DFT results

At the DFT-r2SCAN level, a Ga atom (neighbours O at 1.89, 1.94, 1.97 and 1.97 Å; H at 1.69 Å; nearest metal In at 3.00 Å; 1.69 Å from the defect) at an O vacancy holding one H (charge +1; as H on metal; the missing O was bonded to 2 In, 1 Ga and 1 Zn; nearest metals Ga at 2.0 Å, In at 2.3 Å, Zn at 2.3 Å, In at 2.4 Å and Zn at 3.3 Å) in amorphous InGaZnO4 (remark: not checked against measurements; a learned potential made the glass; without the cell's charged background, about 0.2 eV higher per unit of positive charge; with the core hole its sign may differ) shows an initial-state gallium 1s core-electron binding energy minus its mean value in the film without defects of 0.70 eV and an initial-state gallium 1s core-electron binding energy minus that of the same atom without the defect of 0.29 eV. According to DFT-r2SCAN, a Ga atom (neighbours O at 1.81, 1.84, 1.85 and 1.87 Å; nearest metal Zn at 2.99 Å) in amorphous 1:3:2 indium-gallium-zinc oxide (defect-free quenched configuration #4) (remark: not checked against measurements; a learned potential made the glass) has an initial-state gallium 1s core-electron binding energy minus its mean value in the film without defects of -0.57 eV. At the DFT-r2SCAN level, a Ga atom (bonded to 4 O; 3.68 Å from the defect) at an O vacancy holding one H (charge +1; as H on metal; the missing O was bonded to 3 Ga; nearest metals Ga at 1.8 Å, Ga at 2.0 Å, Ga at 2.1 Å, Ga at 2.8 Å and Ga at 3.4 Å) in amorphous 1:4:1 indium-gallium-zinc oxide (remark: not checked against measurements; a learned potential made the glass; without the cell's charged background, about 0.2 eV higher per unit of positive charge; with the core hole its sign may differ) shows an initial-state gallium 1s core-electron binding energy minus its mean value in the film without defects of 0.04 eV and an initial-state gallium 1s core-electron binding energy minus that of the same atom without the defect of 0.03 eV. According to DFT-r2SCAN, a Ga atom (neighbours O at 1.79, 1.81, 1.87 and 1.88 Å; nearest metal Ga at 2.94 Å; 2.78 Å from the defect) at interstitial H (charge +1; as a hydroxyl; nearest metals Zn at 2.5 Å, Zn at 2.5 Å, In at 2.5 Å, Ga at 2.8 Å and Ga at 2.8 Å) in amorphous 4:2:3 indium-gallium-zinc oxide (remark: not checked against measurements; a learned potential made the glass; without the cell's charged background, about 0.2 eV higher per unit of positive charge; with the core hole its sign may differ) has an initial-state gallium 1s core-electron binding energy minus its mean value in the film without defects of 0.10 eV and an initial-state gallium 1s core-electron binding energy minus that of the same atom without the defect of 0.46 eV. At the DFT-r2SCAN level, a Ga atom (bonded to 4 O; 3.79 Å from the defect) at an O vacancy (charge 0; the missing O was bonded to 2 Ga and 1 Zn; nearest metals Zn at 1.6 Å, Ga at 1.6 Å, Ga at 2.7 Å, Zn at 3.7 Å and Ga at 3.7 Å) in amorphous Ga-Zn oxide (Ga:Zn = 1:1) (remark: not checked against measurements; a learned potential made the glass; with the core hole its sign may differ) shows an initial-state gallium 1s core-electron binding energy minus its mean value in the film without defects of 0.48 eV and an initial-state gallium 1s core-electron binding energy minus that of the same atom without the defect of 0.10 eV. According to DFT-r2SCAN, a Ga atom (bonded to 4 O; 3.92 Å from the defect) at an O vacancy holding one H (charge +1; as H on metal; the missing O was bonded to 3 In and 1 Ga; nearest metals In at 2.2 Å, In at 2.2 Å, In at 2.3 Å, Ga at 2.4 Å and In at 3.1 Å) in amorphous 4:1:1 indium-gallium-zinc oxide (remark: not checked against measurements; a learned potential made the glass; without the cell's charged background, about 0.2 eV higher per unit of positive charge; with the core hole its sign may differ) has an initial-state gallium 1s core-electron binding energy minus its mean value in the film without defects of -0.11 eV and an initial-state gallium 1s core-electron binding energy minus that of the same atom without the defect of 0.06 eV. According to DFT-r2SCAN, a Ga atom (bonded to 5 O; 3.98 Å from the defect) at an O vacancy holding one H (charge +1; as H on metal; the missing O was bonded to 3 Ga; nearest metals Ga at 2.0 Å, Ga at 2.4 Å, Ga at 2.5 Å, Ga at 3.1 Å and Zn at 3.5 Å) in a-GaZnO (Ga:Zn = 5:1) (remark: not checked against measurements; a learned potential made the glass; without the cell's charged background, about 0.2 eV higher per unit of positive charge; with the core hole its sign may differ) has an initial-state gallium 1s core-electron binding energy minus its mean value in the film without defects of -0.29 eV and an initial-state gallium 1s core-electron binding energy minus that of the same atom without the defect of -0.09 eV. According to DFT-r2SCAN, a Ga atom (with a share of the trapped electrons; neighbours O at 1.83, 1.90 and 1.95 Å; nearest metal Zn at 2.44 Å; 2.75 Å from the defect) at an O vacancy holding one H (charge -1; as H on metal; the missing O was bonded to 2 Ga and 1 Zn; nearest metals Ga at 1.8 Å, Zn at 1.9 Å, Ga at 2.7 Å, Ga at 3.1 Å and Ga at 3.4 Å) in amorphous In-Ga-Zn oxide (In:Ga:Zn = 1:1:4) (remark: not checked against measurements; a learned potential made the glass; it may ionize in a larger cell; metals trap two of the electrons, and in HSE06 such forms are almost never as stable as charge +1; without the cell's charged background, about 0.2 eV higher per unit of positive charge; with the core hole its sign may differ) has an initial-state gallium 1s core-electron binding energy minus its mean value in the film without defects of -0.28 eV and an initial-state gallium 1s core-electron binding energy minus that of the same atom without the defect of -0.12 eV. At the DFT-r2SCAN level, a Ga atom (bonded to 4 O; 3.77 Å from the defect) at interstitial H (charge +1; as a hydroxyl; nearest metals Ga at 2.5 Å, Ga at 2.5 Å, Ga at 2.7 Å, Ga at 3.3 Å and Ga at 3.5 Å) in amorphous In-Ga oxide (In:Ga = 1:2) (remark: not checked against measurements; a learned potential made the glass; without the cell's charged background, about 0.2 eV higher per unit of positive charge; with the core hole its sign may differ) shows an initial-state gallium 1s core-electron binding energy minus its mean value in the film without defects of -0.10 eV and an initial-state gallium 1s core-electron binding energy minus that of the same atom without the defect of 0.06 eV. At the DFT-r2SCAN level, a Ga atom (bonded to 6 O; 3.66 Å from the defect) at an O vacancy holding one H (charge -1; as H on metal; the missing O was bonded to 1 In and 3 Ga; nearest metals Ga at 1.5 Å, Ga at 2.1 Å, Ga at 2.1 Å, In at 2.3 Å and In at 3.5 Å) in a-InGaO (In:Ga = 1:5) (remark: not checked against measurements; a learned potential made the glass; metals trap two of the electrons, and in HSE06 such forms are almost never as stable as charge +1; without the cell's charged background, about 0.2 eV higher per unit of positive charge; with the core hole its sign may differ) shows an initial-state gallium 1s core-electron binding energy minus its mean value in the film without defects of -0.51 eV and an initial-state gallium 1s core-electron binding energy minus that of the same atom without the defect of -0.12 eV. According to DFT-r2SCAN, a Ga atom (bonded to 5 O; 3.46 Å from the defect) at interstitial H (charge -1; as a hydroxyl; nearest metals Ga at 2.3 Å, Zn at 2.4 Å, Ga at 2.7 Å, Ga at 2.8 Å and Zn at 2.9 Å) in amorphous Ga-Zn oxide (Ga:Zn = 1:2) (remark: not checked against measurements; a learned potential made the glass; metals trap two of the electrons, and in HSE06 such forms are almost never as stable as charge +1; without the cell's charged background, about 0.2 eV higher per unit of positive charge; with the core hole its sign may differ) has an initial-state gallium 1s core-electron binding energy minus its mean value in the film without defects of -0.15 eV and an initial-state gallium 1s core-electron binding energy minus that of the same atom without the defect of -0.26 eV. At the DFT-r2SCAN level, a Ga atom (neighbours O at 1.89, 1.94, 1.94, 1.95 and 2.13 Å; nearest metal Zn at 2.80 Å; 1.7 Å from the defect) at an O vacancy (charge +2; the missing O was bonded to 2 Ga and 1 Zn; nearest metals Ga at 1.7 Å, Zn at 1.9 Å, Ga at 1.9 Å, Zn at 3.3 Å and In at 3.3 Å) in amorphous 1:1:2 indium-gallium-zinc oxide (remark: not checked against measurements; a learned potential made the glass; the structure isn't a minimum in HSE06; includes a lasting rearrangement of the glass; without the cell's charged background, about 0.2 eV higher per unit of positive charge; with the core hole its sign may differ) shows an initial-state gallium 1s core-electron binding energy minus its mean value in the film without defects of 0.56 eV and an initial-state gallium 1s core-electron binding energy minus that of the same atom without the defect of 0.77 eV. At the DFT-r2SCAN level, a Ga atom (neighbours O at 1.83, 1.84, 1.87 and 1.89 Å; nearest metal Ga at 2.78 Å) in amorphous In-Ga-Zn oxide (In:Ga:Zn = 3:1:2) (defect-free, quenched sample 6) (remark: not checked against measurements; a learned potential made the glass) shows an initial-state gallium 1s core-electron binding energy minus its mean value in the film without defects of 0.08 eV. According to DFT-r2SCAN, a Ga atom (bonded to 4 O; 3.34 Å from the defect) at interstitial H (charge +1; as a hydroxyl; nearest metals In at 2.6 Å, In at 2.7 Å, Ga at 2.8 Å, In at 2.8 Å and Ga at 2.9 Å) in a-InGaO (In:Ga = 1:1) (remark: not checked against measurements; a learned potential made the glass; without the cell's charged background, about 0.2 eV higher per unit of positive charge; with the core hole its sign may differ) has an initial-state gallium 1s core-electron binding energy minus its mean value in the film without defects of -0.07 eV and an initial-state gallium 1s core-electron binding energy minus that of the same atom without the defect of 0.08 eV. At the DFT-r2SCAN level, a Ga atom (bonded to 4 O; 3.49 Å from the defect) at interstitial H (charge -1; as H on metal; nearest metals Zn at 1.7 Å, Zn at 1.8 Å, Zn at 1.9 Å, Ga at 3.1 Å and Ga at 3.5 Å) in a-GaZnO (Ga:Zn = 2:1) (remark: not checked against measurements; a learned potential made the glass; usually not the lowest form at this charge; includes a lasting rearrangement of the glass; without the cell's charged background, about 0.2 eV higher per unit of positive charge; with the core hole its sign may differ) shows an initial-state gallium 1s core-electron binding energy minus its mean value in the film without defects of -0.27 eV and an initial-state gallium 1s core-electron binding energy minus that of the same atom without the defect of 0.04 eV. At the DFT-r2SCAN level, a Ga atom (bonded to 5 O; 3.61 Å from the defect) at interstitial H (charge +1; as a hydroxyl; nearest metals Ga at 2.4 Å, In at 2.4 Å, Ga at 2.6 Å, Ga at 2.6 Å and In at 2.8 Å) in a-InGaO (In:Ga = 2:1) (remark: not checked against measurements; a learned potential made the glass; includes a lasting rearrangement of the glass; without the cell's charged background, about 0.2 eV higher per unit of positive charge; with the core hole its sign may differ) shows an initial-state gallium 1s core-electron binding energy minus its mean value in the film without defects of -0.03 eV and an initial-state gallium 1s core-electron binding energy minus that of the same atom without the defect of 0.18 eV.